DFT results

crystal; symmetry; theory; bulk modulus [GPa]
Zr6Sn2O; P4/mnc; r2SCAN; 123